{"formula": "WMoB", "sg": "P3m1", "xc": "DFT (PBE)", "near-Fermi-level density of states (DOS, window half-width ≈ 0.2 eV) [states/eV per atom]": 0.401, "average Fermi velocity [10⁵ m/s]": 5.779}